Computed values

Calculations on FeGe(OH)6 (P1) with HSE06 yield a theoretical Eg of 3.4 eV.